Simulation summary

1. CeFeSi [P4/nmm]: r2SCAN states at the Fermi level 0.92 per eV per atom
2. Hf4CS5 [C2/m]: r2SCAN colour CIELAB (L*) 69, colour CIELAB (a*) -2, colour CIELAB (b*) 4, colour CIELAB (C*) 5
3. SnInNi3Se2 [R-3m]: r2SCAN reflectance (450 nm) 46 %, reflectance (550 nm) 46 %, reflectance (633 nm) 49 %, reflectance (650 nm) 50 %
4. TiCeNaO4 [P4/nmm]: r2SCAN+U magnetisation 0.13 T
5. Zn7AgLa2 [P-4m2]: r2SCAN absorption of a small sphere in water (400 to 700 nm) 26 μm²/μm³, absorption of a small sphere in water (700 to 1350 nm) 4.4 μm²/μm³
6. CuTlCl2F [I4/mcm]: r2SCAN sizes of spin moments (with spin-orbit coupling, Cu) 0.61 μB
7. MoLu2O6 [I41/acd]: r2SCAN electron mass (in the ab plane) 4.8 m_e, electron mass (along c) 7.8 m_e
8. ScAlO3 [P21/m]: r2SCAN quadrupole coupling size (Al) 3.57 MHz, highest NQR line (Al) 1.05 MHz